Simulation summary

Crystal & Space group & Case & Theory & Remark & Result \\
\hline
disilicon dinitride oxide & Cmc2$_1$ & B$_{Si}$–Al$_{Si}$ complex, charge +1, spin 3/2, about C1 symmetry, nucleus: B with 1 O at 1.43 Å and 3 N at 1.54 to 1.66 Å, part of the defect, 1.59 Å from the atom with the most spin & HSE06 & in a test radical the isotropic part was over 25% off the all-electron value & isotropic ¹¹B hyperfine coupling a -11.4 MHz; axial ¹¹B hyperfine coupling b (A∥ = a + 2b) 0.61 MHz \\
step Si$_3$H$_8$* + Br* -> SiH$_3$SiH$_2$SiH$_2$* + HBr* on Si-terminated tetragonal MoSi$_2$(112) at 6.5 Br per nm² precoverage & - & 1.24 nm² of surface per periodic cell & harmonic transition-state theory on optB88-vdW//rev-vdW-DF2 & the same calculation in rev-vdW-DF2 missed its lab check on clean surfaces' barriers; the surface itself rearranges; the layer rearranges into a higher form than its reference, and a lower one may exist; the layer has a lower arrangement that the search missed; the barrier may be too high, as the path starts above the reactants' lowest state & log10 of the backward rate constant in s⁻¹ (300 °C, per site at unit coverages) -1.3 \\
hydroxylated m-HfO$_2$($\bar{1}$11) with 2.3 terminal and 2.3 bridging OH groups per nm² & - & band of the symmetric Hf-O stretch of OH bonded to two Hf (mixed with the antisymmetric Hf-O stretch of O bonded to four Hf; one mode per cell) at the reacting site after the step O-HfCl3* + H2O → O-HfCl2(OH)* + HCl (earlier: HfCl4 binds at O-H and loses Cl as HCl), cell covering 1.3 square nanometres & rev-vdW-DF2 & such values missed their lab check in r2SCAN+rVV10; the product may have lower forms; less sure, as it couples to atoms that were held & harmonic wavenumber 496 cm-1 \\
α-cristobalite SiO$_2$(101) surface with 2.4 OSi(CH3)3 and 2.4 OH groups per nm² & - & N atom (in a molecule with no bond to the surface; bonded to 2 C and Mo; one of 2 alike) of intact adsorbed Mo(NtBu)2(NMe2)2, adsorbate coverage of 0.61 per nm² & r2SCAN ΔSCF on r2SCAN+rVV10 geometries & its lab check passed, but had no case like this; one of several forms of this termination & core-level N 1s binding energy (from the vacuum level of the adsorbate-free surface, calibrated to one measured line) 402.26 eV \\
gallium arsenide & - & Se$_{As}$–N$_{As}$ complex, charge 0, spin 1/2, about Cs symmetry, nucleus: As with 4 Ga at 2.44 to 2.50 Å, 2.5 Å from the atom with the most spin, mean of 2 alike & HSE06 & this charge is never the stable one; the cell is far too small for this state & quadrupole coupling eQVzz/h of ⁷⁵As 30.7 MHz; field-gradient asymmetry η 0.37; net spin on the atom (in its Voronoi cell) 0.032 electrons; net s spin on the atom (in its PAW sphere) 0.007 electrons; net p spin on the atom (in its PAW sphere) 0.009 electrons; net d spin on the atom (in its PAW sphere) 0.001 electrons \\
bare (111) face of Cu$_2$O & - & reacted ZnEt2 (split into C2H5Zn (on Cu and O) and C2H5O (with O from the slab, with no bond to the surface)), adsorbate coverage of 0.81 per nm² & r2SCAN on r2SCAN+rVV10 geometries & another termination may be more stable; the surface is metastable, as it has a lower form; includes a rearrangement of the slab; other products may be lower & shift of the vacuum level by the adsorbate (relative to the adsorbate-free surface) -0.89 eV \\
hafnium diboride & P6/mmm & tantalum interstitial migration & RPBE on r2SCAN geometries & not checked against measurements & energy of the true interstitial above the lowest form, where it takes a host atom's site 0.00 eV \\
amorphous Si$_3$N$_4$ surface bearing 4.3 F nm⁻² and 4.3 NH nm⁻² & - & Ga atom (bonded to 3 C, and to N of the surface) of intact adsorbed GaMe3, adsorbate coverage of 0.86 per nm² & r2SCAN ΔSCF on r2SCAN+rVV10 geometries & its lab check passed, but had no case like this; one small patch, and a learned potential made the glass; the surface is metastable, as it has a lower form; its calibration, in a metal, may not carry over & core-level Ga 2p3/2 binding energy (from the vacuum level of the adsorbate-free surface, calibrated to one measured line) 1120.94 eV \\
gallium nitride & - & Li$_{Ga}$–F$_{N}$ complex, charge +1, spin 1/2, about Cs symmetry, nucleus: Ga with 4 N at 1.94 to 1.95 Å, 4.39 Å from the atom with the most spin, mean of 2 alike & DD-PBE0 on HSE06 geometries & - & quadrupole coupling eQVzz/h of ⁶⁹Ga 2.82 MHz; net spin on the atom (in its Voronoi cell) 0.001 electrons \\
dissociation of N(CH$_3$)$_2$* into CH$_3$NCH$_2$* and H* on the Si-terminated Mo$_3$Si(110) surface precovered with 11.8 Si atoms/nm² & - & 1.35 nm² of surface per periodic cell & RPBE//rev-vdW-DF2 & not checked against measurements; the surface itself rearranges & reaction energy (each species adsorbed separately) 0.38 eV \\
hexagonal boron nitride & - & Be$_{B}$–Be$_{B}$ complex, at the measured lattice, charge 0, spin 1, about C1 symmetry, nucleus: Be with 3 N at 1.55 to 1.59 Å, part of the defect, 1.59 Å from the atom with the most spin & HSE06 & - & net p spin on the atom (in its PAW sphere) 0.005 electrons \\
gaseous SiOCl & - & name: chlorooxosilicon & binary-encounter-Bethe (BEB) theory on G0W0 levels//ωB97X-D3(BJ) & not checked against measurements & total electron-impact ionization cross section at 12 eV 0.106 Å²; total electron-impact ionization cross section at 15 eV 0.923 Å²; total electron-impact ionization cross section at 20 eV 2.77 Å²; total electron-impact ionization cross section at 30 eV 5.28 Å²; total electron-impact ionization cross section at 50 eV 7.36 Å²; total electron-impact ionization cross section at 70 eV 7.80 Å² \\
4H-silicon carbide & - & V$_{C}$–Sc$_{Si}$ complex, 4H polytype, charge -2, spin 1/2, on the hexagonal site of C and the quasi-cubic site of Si, about Cs symmetry, nucleus: Si with 4 C at 1.87 to 1.89 Å, 5.83 Å from the atom with the most spin, mean of 2 alike & DD-PBE0 on HSE06 geometries & rough, as it's sensitive to the k-mesh; the isotropic part lacks core polarization & isotropic ²⁹Si hyperfine coupling a -10.2 MHz; axial ²⁹Si hyperfine coupling b (A∥ = a + 2b) -0.38 MHz \\
Si-substituted GaAlAs$_2$ (P-4m2, 6.25% of Al atoms replaced, dopant density 6.8×10²⁰ cm⁻³) & - & ordered alloy, periodically repeated neutral dopants, lattice constants fixed at the undoped r2SCAN values, no SOC & LAK on r2SCAN geometries & the same calculation in HSE06 missed its lab check & optical effective mass along c (undoped host with as many electrons in rigid bands) 0.395 m_e; optical effective mass perpendicular to c (undoped host with as many electrons in rigid bands) 0.337 m_e \\
wurtzite-phase Al$_{0.67}$Sc$_{0.33}$N (0001) layer between two grounded Ru (0001) contacts & - & 8 cation planes thick, ordered alloy with zigzag chains of the rarer cation, hcp Ru strained to fit the film, abrupt single-domain model, polarized from bottom to top, with one N moved from the film's outermost layer into the electrode at the bottom interface, one per 83 Å², neutral cell, planes counted from the interface that the polarization points away from & r2SCAN+rVV10 & not checked against measurements & defect-induced band shift relative to the Fermi level in cation plane 1 -0.10 eV; defect-induced band shift relative to the Fermi level in cation plane 2 0.01 eV; defect-induced band shift relative to the Fermi level in cation plane 3 0.05 eV; defect-induced band shift relative to the Fermi level in cation plane 4 0.04 eV; defect-induced band shift relative to the Fermi level in cation plane 5 0.02 eV; defect-induced band shift relative to the Fermi level in cation plane 6 0.01 eV \\
a-TiSi$_2$O$_6$ & - & one HCl molecule & transition-state theory on r2SCAN on r2SCAN+rVV10 geometries & not checked against measurements; a learned potential made the glass; for the intact gas, which may also react with the glass; uncertain by an order of magnitude or more; a real film may be far more permeable; in some cells counted from a lower form of the glass & log10 of the permeability in mol/(m s Pa) (dilute gas, 200 °C, median over 5 cells) -34.2; log10 of the permeability in mol/(m s Pa) (dilute gas, 400 °C, median over 5 cells) -28.5; log10 of the permeability in mol/(m s Pa) (dilute gas, 900 °C, median over 5 cells) -22.8 \\
amorphous In-Ga-Zn oxide (In:Ga:Zn = 3:2:1) & - & O atom (bonded to 2 In, 1 Ga and 1 Zn; 3.26 Å from the defect) at an O vacancy (charge 0; the missing O was bonded to 3 In and 1 Ga; nearest metals Ga at 1.6 Å, In at 2.0 Å, In at 2.6 Å, In at 2.6 Å and In at 3.6 Å) & r²SCAN & such values missed their lab check; a learned potential made the glass & quadrupole coupling C_Q of ¹⁷O -1.96 MHz; field-gradient asymmetry η 0.66 \\
TaN & P-62m & Mo migration by the interstitial mechanism & r²SCAN & not checked against measurements; may not be converged with the cell's size; a lower path may be missing & solution energy at the highest saddle (against bulk Mo) 11.61 eV \\
an α-In2Se3-type monolayer of AlGaTe3 (Te-Al-Te-Ga-Te from the bottom) & - & relaxed from a polar start, fourfold metal below and sixfold above & PBEsol & not checked against measurements; rough, as the gap is nearly or fully closed; the polar form is unstable; another form is lower than the polar one & valence band maximum relative to the vacuum above -5.130 eV; conduction band minimum relative to the vacuum above -5.010 eV \\
adsorbed Al(CH$_3$)$_2$ on Al-terminated RuAl(100) carrying 14.9 pre-adsorbed F per nm² & - & 1.07 nm² of surface per periodic cell & rev-vdW-DF2 & the surface itself rearranges & Al-C bond length within the adsorbate 1.95 Å; C-H bond length within the adsorbate 1.10 Å \\
the gas-phase protolysis Ru(CH3)Cp(CO)2 + CH3OH → Ru(CH3O)Cp(CO)2 + CH4 & - & - & transition-state theory with Eckart tunneling on PBE0-D3(BJ)//ωB97X-D3(BJ) & the same calculation in ωB97M-V missed its lab check on rates & log10 of the rate constant in cm³ molecule⁻¹ s⁻¹ (100 °C, high-pressure limit) -34.6; log10 of the rate constant in cm³ molecule⁻¹ s⁻¹ (200 °C, high-pressure limit) -30.5; log10 of the rate constant in cm³ molecule⁻¹ s⁻¹ (300 °C, high-pressure limit) -27.8; log10 of the rate constant in cm³ molecule⁻¹ s⁻¹ (400 °C, high-pressure limit) -25.8 \\
thermal ALD of Mo on Mo(321) using Mo(CO)6 and HCOOH & - & doses: 10 Pa for 2 s then 100 Pa for 10 s, with 5 s purges & a mean-field microkinetic model on RPBE//rev-vdW-DF2 (worse than guessing on published processes) & this model missed its lab check; every site acts as a step edge in the model; the model has no sink for the precursor's carbon, so any that stays limits growth; saturation is unsure, as dense layers rebuild the surface; unlimited, CVD-like growth from an endless supply of gas, with solid C favoured; the precursor alone deposits more if its residues can form a compound & net Mo growth per cycle (100 °C) 1.5 atoms/nm²; net Mo growth per cycle (200 °C) 1.3 atoms/nm² \\
AgCl(100) & - & reaction Ag(PMe3)* + Cl* → Ag vacancy + AgCl(PMe3)(g) at a top Ag atom (originally bonded to 4 Cl), 1.81 nm² cell & ωB97M-V//r2SCAN+rVV10 & not checked against measurements; the whole slab distorted, so it may not be the real surface & desorption energy of the etch product 2.66 eV \\
amorphous InGaZnO_x (In/Ga/Zn molar ratio 2/1/2) & - & O atom (neighbours Ga at 1.91 Å (which has 3 O), Ga at 1.98 Å (5 O), Zn at 2.03 Å (4 O), In at 2.29 Å (6 O); 2.97 Å from the defect) at an O vacancy (charge 0; the missing O was bonded to 1 In, 1 Ga and 1 Zn; nearest metals Ga at 1.6 Å, In at 1.6 Å, Zn at 2.0 Å, In at 3.3 Å and Zn at 3.4 Å), 1 eV broadening, energies calibrated against the measured ZnO peak & r2SCAN with a full core hole & not checked against measurements; a learned potential made the glass & peak cross-section of the O K-edge absorption (1st of 2 peaks) 0.89 Mb; peak cross-section of the O K-edge absorption (2nd of 2 peaks) 0.87 Mb \\
Cl-covered Ge(001)-2×1 & - & neutral S atom on Ge's site, 1.28 nm² cell & r2SCAN+rVV10 & this method missed its lab check; includes a rearrangement of the surface & segregation energy from the ninth atomic layer to the third atomic layer (between the dimer rows) (negative if favourable) -0.25 eV; segregation energy from the ninth atomic layer to the third atomic layer (under a dimer row) (negative if favourable) -0.84 eV \\
the reaction Co(acac)2* → Co(acac)* + acac* on Si-terminated CoSi2(111) precovered with 2.7 N(CH3)2 per nm² & - & 1.49 nm² cell, acac: acetylacetonate & RPBE//rev-vdW-DF2 & the reactant is unbound in this method, so this means little; the top lies below the separated reactants or products & activation barrier from the adsorbed reactant -0.24 eV \\
a-CaMgSi$_2$O$_6$ & - & one H2O molecule, at the minimum-energy site of one simulation cell, centre 1.84 Å from the closest atom of the guest-free glass, closest contact H···O = 1.55 Å & r2SCAN+rVV10 & not checked against measurements; a learned potential made the glass; bonds of the glass change; for the intact gas, which may also react with the glass & solution energy (from the free gas, negative if bound) -1.43 eV; zero-point correction to the solution energy 0.11 eV \\
HfZrO4 & P21 & C on Hf's site, an ordered alloy & DD-RSH-CAM & a further charge may be stable; the carriers may be the host's own; a charge may not be stable & highest stable charge 3 e \\
an extra Zr atom in amorphous NbN & - & relaxed from the largest voids, mean over sites & PBEsol on r2SCAN geometries & not checked against measurements; a learned potential made the glass; an estimate, as the glass settled further at some sites & solution energy (against bulk Zr) -1.23 eV \\
gaseous Bi2(Et)4Te & - & corresponding to the crystal of space group P43212 with a primitive cell of 4 formula units & rev-vdW-DF2 & - & dipole moment 2.17 D; lowest harmonic wavenumber 9 cm-1; mean Bi-Te bond length 2.879 Å; mean Bi-C bond length 2.301 Å \\
2H-MoS2 & P63/mmc & C on S's site next to C on S's site, 2H polytype, at the measured lattice, charge -2, D3h symmetry, local vibrational mode: the highest of 4, shared by the defect's C and C & RPBE & - & harmonic wavenumber 686 cm-1 \\
H on O's site in a stack of amorphous Ta2O5 between TiN(001) electrodes with 5.2 more O per nm² & - & 2.3 Å from the electrode's outer plane at interface 1, at a site bonded to 1 Ta + 1 Ti, 8.6×10¹³ per cm² & LAK & one site in one model; the defect moves or rebonds away from this site & number of Bader electrons that the electrode gains from the defect 1.19; Bader charge of the H atom 0.58 e \\